At the PBE level, As substituting for Te (next to 2 Hg and 2 Zn) in CdHg2ZnTe4 [Pmm2] (6.25% As) shows an a of 4.570 Å, a lattice parameter b of 9.175 Å, a cell parameter along the c axis of 6.503 Å, a ⟨dNN⟩ (dopant site, 4-fold coordination) of 2.542 Å and a relative variation of the volume per atom of -1.939 %.